Calculated properties

- As1 N1 O1 Th2 (space group I-4m2): HSE06 volume 19 Å³ per atom
- AsOBr (space group C2): r²SCAN+D4 volume 27 Å³ per atom
- Cl6 Na2 W1 (space group P-31c): r²SCAN+rVV10 (remark: the magnetic order is undecided) maximum on-site magnetic moment 1.20 μ_B, magnetization 0.11 T, lowest energy among non-FM spin configurations, referenced to FM 1 meV per magnetic atom
- copper iron sulfide (space group F-43m): r2SCAN enthalpy of formation -0.5 eV/atom [measured: CuFeS2 (tetragonal, I-42d): formation enthalpy -190.4 kJ/mol (298 K)]
- Fe1 Li1 O6 Se2 (space group I-42d): r²SCAN+U volume 14 Å³ per atom
- LaNF (space group C2/m): r²SCAN+rVV10 enthalpy of formation -2.8 eV/atom
- RaNpO3 (space group Imma): PBE volume 18 Å³ per atom
- Ba2 Bi1 O6 Yb1 (space group R-3): r2SCAN density ρ 8.03 g/cm3, energy above the lowest-energy combination of other phases -92 meV atom⁻¹, crystal binding energy relative to isolated atoms 5.12 eV/atom
- YFeH3 (space group Cmcm): PBEsol enthalpy of formation -0.5 eV/atom
- Br2 Cl4 K2 V1 (space group I4/m): r²SCAN+U enthalpy of formation -1.6 eV/atom
- CaYSc2O5 (space group Cmcm): PBE volume 13 Å³ per atom
- La1 Pt1 Sb1 (space group P63mc): r²SCAN+rVV10 bulk modulus K 89 GPa
- silica (space group P21/c): r²SCAN+rVV10 density ρ 2.38 g/cm3, crystal binding energy relative to isolated atoms 6.52 eV/atom [measured: SiO2 (amorphous, fused quartz fiber): density 2.2 g/cm³; SiO2 (phase not stated): cohesive energy 6.41 eV per atom]
- RbSnIBr2 (space group Pnma): r²SCAN+rVV10 enthalpy of formation -1.2 eV/atom
- Ag2 Pr1 Te3 Tl1 (space group R3m): r²SCAN+rVV10 (remark: 4f moments left out) magnetic moment 0.0 μB/atom
- Bi1 Li11 O8 (space group P-1): r2SCAN magnetic moment 0.0 μB/atom
- vanadium monoxide (space group P63/mmc): r2SCAN maximum on-site magnetic moment 1.55 μ_B, magnetization 1.19 T
- Br6 Cu1 Sc1 Tl2 (space group Fm-3m): r²SCAN+rVV10 magnetic moment 0.0 μB/atom
- Al2 In1 Na1 Se4 (space group I422): r2SCAN magnetic moment 0.0 μB/atom
- Ag1 Bi1 O1 Te1 (space group P4/nmm): r²SCAN+rVV10 calculated minimum direct band gap 0.72 eV
- Be3 Cr2 Li1 (space group P63/mmc): r2SCAN calculated VBM–CBM gap 0.0 eV
- 2-manganese tetraphosphide: r2SCAN magnetic moment 0.0 μB/atom
- Ag1 Ba2 O6 Ta1 (space group Fm-3m): r2SCAN enthalpy of formation -2.5 eV/atom
- Ni3TlPbS2 (space group R-3m): r²SCAN+rVV10 enthalpy of formation -0.4 eV/atom